* TiSi4C5 (P3m1): r²SCAN lowest q = 0 optical phonon frequency ν_opt (minus sign if imaginary) 99.15 1/cm, average high-frequency dielectric constant 8.637, polarization-averaged long-wavelength refractive index 2.939
* TaMoN (P4/nmm): HSE lowest q = 0 optical phonon frequency ν_opt (minus sign if imaginary) 116.0 1/cm
* Zn4AuCu (P4/mmm): GGA-PBEsol lowest q = 0 optical phonon frequency ν_opt (minus sign if imaginary) 73.81 1/cm
* Hg2SeTe (P3m1), on the lattice of Cd2SeTe: r²SCAN lowest q = 0 optical phonon frequency ν_opt (minus sign if imaginary) 14.06 1/cm
* K2AuBr2Cl2 (Cmmm): GGA-PBEsol lowest q = 0 optical phonon frequency ν_opt (minus sign if imaginary) 47.73 1/cm
* 2H-WTe2 (P63/mmc): rVV10 lowest q = 0 optical phonon frequency ν_opt (minus sign if imaginary) 20.94 1/cm, κl,avg (300 K) 14.52 W/(m K), 300 K lattice thermal conductivity (LTC) transverse to the c axis 20.54 W/(m K), Tr(κL)/3 at room temperature with zero isotopic mass variance 14.93 W/(m K)
* L21 VNi2Al: SevenNet-0 (machine-learned potential) lowest q = 0 optical phonon frequency ν_opt (minus sign if imaginary) 61.74 1/cm
* Heusler ScCu2In, (001)-plane biaxial strain: +2%, cell clamped out of plane: GGA-PBEsol lowest q = 0 optical phonon frequency ν_opt (minus sign if imaginary) 104.8 1/cm
* Ta10MoW (C2/m), (001)-plane biaxial strain: +1.5%, cell clamped out of plane: r²SCAN lowest q = 0 optical phonon frequency ν_opt (minus sign if imaginary) 61.72 1/cm
* GaVO4 (C2/m): r²SCAN lowest q = 0 optical phonon frequency ν_opt (minus sign if imaginary) 98.80 1/cm, κl,avg (300 K) 5.188 W/(m K), Tr(κL)/3 at room temperature with zero isotopic mass variance 5.194 W/(m K)
* Li2CdZnAs2 (R3m): GGA-PBEsol lowest q = 0 optical phonon frequency ν_opt (minus sign if imaginary) 56.67 1/cm, κl,avg (300 K) 3.878 W/(m K), 300 K lattice thermal conductivity (LTC) transverse to the c axis 3.954 W/(m K), lattice thermal conductivity κL along c at room temperature 3.725 W/(m K), Tr(κL)/3 at room temperature with zero isotopic mass variance 3.936 W/(m K)
* Pt2CoIn (P4/mmm): GGA-PBEsol lowest q = 0 optical phonon frequency ν_opt (minus sign if imaginary) 90.35 1/cm
* HfZrO4 (Cmmm): r²SCAN lowest q = 0 optical phonon frequency ν_opt (minus sign if imaginary) 113.8 1/cm, κl,avg (300 K) 20.57 W/(m K), Tr(κL)/3 at room temperature with zero isotopic mass variance 20.78 W/(m K)
* alpha-AuO2F6, at p = 3 GPa: HSE06+D3(BJ) lowest q = 0 optical phonon frequency ν_opt (minus sign if imaginary) 100.4 1/cm
* ScNi5 (F-43m), biaxially strained by -0.8% in the (111) plane: PET-OMAD-S (machine-learned potential) lowest q = 0 optical phonon frequency ν_opt (minus sign if imaginary) 100.2 1/cm
* BaAgI2Br (C2): r²SCAN lowest q = 0 optical phonon frequency ν_opt (minus sign if imaginary) 14.30 1/cm, average high-frequency dielectric constant 3.839, polarization-averaged long-wavelength refractive index 1.959